First-principles data

HSE06 (partly with r2SCAN force constants) + T-matrix and Boltzmann transport run on alpha-gallium oxide, tungsten dopant on a gallium site, direction-averaged, q = +3, n_def = 1e20 cm⁻³, carrier-phonon scattering not included (remark: the same calculation in r2SCAN missed its lab check on dopants that give free carriers) finished: lattice thermal conductivity at 300 K (with only the defect's mass change) = 12.8 W/(m K)
HSE06 (partly with r2SCAN force constants) + T-matrix and Boltzmann transport run on β-silicon nitride (space group P63/m), arsenic dopant on a nitrogen site, Wyckoff 6h (N), charge -2, As off-centre, without free-carrier scattering, averaged over crystal directions (remark: the same calculation in r2SCAN missed its lab check on dopants that give free carriers; the defect's scattering is probably a little low; may not be converged in the phonon mesh; this method makes the pure crystal's conductivity far too high) finished: lattice thermal conductivity at 300 K (1e17 defects/cm³) = 203 W/(m K), lattice thermal conductivity at 300 K (1e18 defects/cm³) = 194 W/(m K), lattice thermal conductivity at 300 K (1e19 defects/cm³) = 144 W/(m K), lattice thermal conductivity at 300 K (1e20 defects/cm³) = 62.2 W/(m K)
r2SCAN + T-matrix and Boltzmann transport run on gallium arsenide (GaAs), interstitial platinum, charge state 0, 1×10²⁰ defects per cm³ (remark: this method missed its lab check; rough, as an atom is too loosely held to be harmonic) finished: lattice thermal conductivity at 300 K (with only the defect's force-constant change, as if it had no mass) = 15.9 W/(m K)
r2SCAN + T-matrix and Boltzmann transport run on zinc oxide (ZnO), interstitial magnesium, direction-averaged, q = +2, n_def = 1e20 cm⁻³, carrier-phonon scattering not included (remark: this method missed its lab check on dopants that give free carriers; the defect's scattering is probably a little low; rough, as an atom is too loosely held to be harmonic) finished: lattice thermal conductivity at 300 K (free paths limited by boundaries to 20 nm) = 7.97 W/(m K), lattice thermal conductivity at 300 K (free paths limited by boundaries to 100 nm) = 13.4 W/(m K), lattice thermal conductivity at 300 K (free paths limited by boundaries to 1000 nm) = 20.3 W/(m K)
HSE06 (partly with r2SCAN force constants) + T-matrix and Boltzmann transport run on zinc blende Ge0.5Si0.5, cadmium dopant on a silicon site, ordered model, q = -2, without phonon-carrier scattering (remark: the same calculation in r2SCAN missed its lab check on dopants that give free carriers; the real, disordered material conducts heat much less well) finished: lattice thermal conductivity at 300 K (1e17 defects/cm³) = 131 W/(m K), lattice thermal conductivity at 300 K (1e18 defects/cm³) = 119 W/(m K), lattice thermal conductivity at 300 K (1e19 defects/cm³) = 87.2 W/(m K), lattice thermal conductivity at 300 K (1e20 defects/cm³) = 42.7 W/(m K), lattice thermal conductivity at 300 K (1e21 defects/cm³) = 15.9 W/(m K)
HSE06 (partly with r2SCAN force constants) + T-matrix and Boltzmann transport run on cubic aluminum phosphide, lanthanum dopant on an aluminum site, charge state 0, 1×10²⁰ defects per cm³ (remark: the same calculation in r2SCAN missed its lab check; from a small supercell, whose images affect the defect strongly) finished: lattice thermal conductivity at 300 K (with only the defect's mass change) = 43.8 W/(m K), lattice thermal conductivity at 300 K (with only the defect's force-constant change) = 43.2 W/(m K)
HSE06 (partly with r2SCAN force constants) + T-matrix and Boltzmann transport run on wurtzite GaN (space group P63mc), interstitial Na, charge +1, no free-carrier scattering, 1e20 defects/cm³ (remark: the same calculation in r2SCAN missed its lab check on dopants that give free carriers; the defect's scattering is probably a little low) finished: lattice thermal conductivity at 300 K (perpendicular to c) = 150 W/(m K), lattice thermal conductivity at 300 K (along c) = 140 W/(m K)
r2SCAN + T-matrix and Boltzmann transport run on 4H-SiC (space group P63mc), Na on C's site, 4H polytype, hexagonal (h) C site, charge +2, 1 unpaired electron, Na relaxed off the site, like an interstitial beside a vacancy, no free-carrier scattering, 1e20 defects/cm³ (remark: this method missed its lab check on dopants that give free carriers; the defect's scattering is probably a little low; leaves out scattering by the defect's spin or reorientation; may not be converged in the phonon mesh) finished: lattice thermal conductivity at 300 K (perpendicular to c) = 150 W/(m K), lattice thermal conductivity at 300 K (along c) = 140 W/(m K)
PBEsol (partly with r2SCAN force constants) + T-matrix and Boltzmann transport run on ZnInGaO4 (space group R3m), Rh on In's site, ordered model, neutral, 1e20 defects/cm³ (remark: the same calculation in r2SCAN missed its lab check; the real, disordered material conducts heat much less well) finished: lattice thermal conductivity at 300 K (perpendicular to c) = 24.2 W/(m K), lattice thermal conductivity at 300 K (along c) = 16.1 W/(m K)
r2SCAN + T-matrix and Boltzmann transport run on bixbyite In2O3 (space group Ia-3), Sc on In's site, C2-symmetric In site, charge +2, no free-carrier scattering (remark: this method missed its lab check on dopants that give free carriers; the defect's scattering is probably a little low) finished: lattice thermal conductivity at 300 K (1e17 defects/cm³) = 13.4 W/(m K), lattice thermal conductivity at 300 K (1e18 defects/cm³) = 13.4 W/(m K), lattice thermal conductivity at 300 K (1e19 defects/cm³) = 13.2 W/(m K), lattice thermal conductivity at 300 K (1e20 defects/cm³) = 11.7 W/(m K), lattice thermal conductivity at 300 K (1e21 defects/cm³) = 7.43 W/(m K)
r2SCAN + T-matrix and Boltzmann transport run on diamond cubic Si (space group Fd-3m), interstitial Ru, neutral, 2 unpaired electrons, 1e20 defects/cm³ (remark: this method missed its lab check; leaves out scattering by the defect's spin or reorientation) finished: lattice thermal conductivity at 300 K (free paths limited by boundaries to 20 nm) = 12.9 W/(m K), lattice thermal conductivity at 300 K (free paths limited by boundaries to 100 nm) = 23.9 W/(m K), lattice thermal conductivity at 300 K (free paths limited by boundaries to 1000 nm) = 35.8 W/(m K)
HSE06 (partly with r2SCAN force constants) + T-matrix and Boltzmann transport run on wurtzite BeO (space group P63mc), interstitial B, charge +3, no free-carrier scattering, 1e20 defects/cm³ (remark: the same calculation in r2SCAN missed its lab check on dopants that give free carriers; the defect's scattering is probably a little low) finished: lattice thermal conductivity at 300 K (perpendicular to c) = 160 W/(m K), lattice thermal conductivity at 300 K (along c) = 150 W/(m K)
PBEsol (partly with r2SCAN force constants) + T-matrix and Boltzmann transport run on aluminum nitride (AlN), gold dopant on an aluminum site, charge state 0, 2 unpaired spins, defect concentration 1e20 cm⁻³, isotropic average (remark: the same calculation in r2SCAN missed its lab check; leaves out scattering by the defect's spin or reorientation; rough, as its electronic state depends on the k-points; sensitive to a small gap between the defect's levels) finished: lattice thermal conductivity at 300 K (with only the defect's mass change) = 111 W/(m K), lattice thermal conductivity at 300 K (with only the defect's force-constant change) = 98.3 W/(m K)
HSE06 (partly with r2SCAN force constants) + T-matrix and Boltzmann transport run on magnesium oxide (MgO), antimony dopant on a magnesium site, -1 charge state, 1 × 10²⁰ defects per cm³, excluding phonon scattering by free carriers (remark: the same calculation in r2SCAN missed its lab check on dopants that give free carriers; the defect's scattering is probably a little low; may not be converged in the phonon mesh) finished: lattice thermal conductivity at 300 K (free paths limited by boundaries to 20 nm) = 13.4 W/(m K), lattice thermal conductivity at 300 K (free paths limited by boundaries to 100 nm) = 17.9 W/(m K), lattice thermal conductivity at 300 K (free paths limited by boundaries to 1000 nm) = 20.4 W/(m K)
HSE06 (partly with r2SCAN force constants) + T-matrix and Boltzmann transport run on zinc-blende ZnSe (space group F-43m), As on Zn's site, charge +1, no free-carrier scattering, 1e20 defects/cm³ (remark: the same calculation in r2SCAN missed its lab check on dopants that give free carriers; the defect's scattering is probably a little low; from a small supercell, whose images affect the defect strongly) finished: lattice thermal conductivity at 300 K (with only the defect's force-constant change) = 9.95 W/(m K)
PBEsol (partly with r2SCAN force constants) + T-matrix and Boltzmann transport run on aluminum antimonide (AlSb), interstitial silicon, +2 charge state, 1 × 10²⁰ defects per cm³, excluding phonon scattering by free carriers (remark: the same calculation in r2SCAN missed its lab check on dopants that give free carriers; the defect's scattering is probably a little low) finished: lattice thermal conductivity at 300 K (free paths limited by boundaries to 20 nm) = 3.46 W/(m K), lattice thermal conductivity at 300 K (free paths limited by boundaries to 100 nm) = 6.70 W/(m K), lattice thermal conductivity at 300 K (free paths limited by boundaries to 1000 nm) = 13.2 W/(m K)
HSE06 (partly with r2SCAN force constants) + T-matrix and Boltzmann transport run on α-alumina, arsenic dopant on an oxygen site, zero charge, 1 unpaired e⁻, directional avg. (remark: the same calculation in r2SCAN missed its lab check; leaves out scattering by the defect's spin or reorientation) finished: lattice thermal conductivity at 300 K (1e17 defects/cm³) = 37.3 W/(m K), lattice thermal conductivity at 300 K (1e18 defects/cm³) = 37.0 W/(m K), lattice thermal conductivity at 300 K (1e19 defects/cm³) = 34.8 W/(m K), lattice thermal conductivity at 300 K (1e20 defects/cm³) = 24.8 W/(m K), lattice thermal conductivity at 300 K (1e21 defects/cm³) = 11.2 W/(m K)
r2SCAN + T-matrix and Boltzmann transport run on c-boron nitride, interstitial zinc, electrically neutral (remark: this method missed its lab check; rough, as it's largely extrapolated to long waves) finished: lattice thermal conductivity at 300 K (1e21 defects/cm³) = 60.4 W/(m K)
HSE06 (partly with r2SCAN force constants) + T-matrix and Boltzmann transport run on indium nitride (InN), vanadium dopant on an indium site, +2 charge state, 1 × 10²⁰ defects per cm³, excluding phonon scattering by free carriers (remark: the same calculation in r2SCAN missed its lab check on dopants that give free carriers; the defect's scattering is probably a little low; the change in the bonds probably reaches beyond the atoms calculated; from a small supercell, whose images affect the defect strongly) finished: lattice thermal conductivity at 300 K (perpendicular to c) = 62.9 W/(m K), lattice thermal conductivity at 300 K (along c) = 65.5 W/(m K)